DFT results

r2SCAN+rVV10 predicts that a neutral O vacancy defect in TlCoB2O6 (R-3) (calculated in a cell of 30 atoms) has a M_tot per cell of 10 μB and a largest single-site spin moment (m_max) of 2.891 μB.
r²SCAN predicts that a neutral Se vacancy defect (site 3 of 4) in KCr5Se8 (C2/m) (calculated in a cell of 28 atoms) has a M_tot per cell of 32 μB and a largest single-site spin moment (m_max) of 3.424 μB.
r2SCAN+rVV10 gives Re on the Mg site in monoclinic magnesium tungstate (1/4 substitution) a M_tot per cell of 1 μB and a largest single-site spin moment (m_max) of 1.021 μB.
optB88-vdW+U gives Se on the S site in KCrS2O8 (P-3) (1/6 substitution) a M_tot per cell of 9 μB and a largest single-site spin moment (m_max) of 2.925 μB.
optPBE-vdW predicts that Te on the I site in iodine monochloride (ICl) (Cmcm) (1/16 substitution) has a M_tot per cell of 0.999 μB and a largest single-site spin moment (m_max) of 0.445 μB.
r²SCAN predicts that Cl on the Se site in LiCu2TaSe4 (P-42m) (1/16 substitution) has a M_tot per cell of 1 μB and a largest single-site spin moment (m_max) of 0.506 μB.
HSE06 predicts that Ga substituting for Mn in YCuMnTe3 (Cmcm) (1 in 6) has a M_tot per cell of 24.18 μB and a largest single-site spin moment (m_max) of 4.505 μB.
SCAN+rVV10 gives Ga on the Nb site in monoclinic indium niobate (1/4 substitution) a M_tot per cell of 2 μB and a largest single-site spin moment (m_max) of 0.694 μB.
r²SCAN gives a neutral Cd vacancy defect (next to 4 S and 2 Se) in ordered Cd0.75Zn0.25S0.5Se0.5 (Amm2) (calculated in a cell of 32 atoms) (remark: doubtful: the moment doesn't fit the electron count, so bands are partly filled on this k-mesh) a M_tot per cell of 0.905 μB and a largest single-site spin moment (m_max) of 0.231 μB.
GGA-PBEsol predicts that a neutral Te vacancy defect (3-fold site) in Ba2NiTe4O10Cl2 (P-1) (calculated in a cell of 38 atoms) has a M_tot per cell of 2 μB and a largest single-site spin moment (m_max) of 0.682 μB.
optB86b-vdW gives a neutral Co vacancy defect in HfVCo4 (F-43m) (calculated in a cell of 24 atoms) (remark: doubtful) a M_tot per cell of 0.044 μB and a largest single-site spin moment (m_max) of 0.011 μB.
r²SCAN gives Mn on the Fe site in double perovskite Ca2FeSbO6 (1/4 substitution) (remark: not the ground state) a M_tot per cell of 19 μB and a largest single-site spin moment (m_max) of 4.064 μB.
GGA-PBEsol gives S on the O site (site 1 of 3) in CuB2SnO6 (P-1) (1/18 substitution) a M_tot per cell of 2.999 μB and a largest single-site spin moment (m_max) of 0.643 μB.
r²SCAN gives In on the Sr site in double perovskite strontium aluminum tantalate (Fm-3m) (12.5% In doping) a M_tot per cell of 1 μB and a largest single-site spin moment (m_max) of 0.474 μB.
SOGGA11 gives Te on the S site (5-fold site) in MnSbS2Cl (Pnma) (1/16 substitution) (remark: not the ground state) a M_tot per cell of 40 μB and a largest single-site spin moment (m_max) of 4.439 μB.
PBEsol0 gives Ir on the Nb site (6-fold site) in hexagonal perovskite Ba5Nb4O15 (1/4 substitution) a M_tot per cell of 2 μB.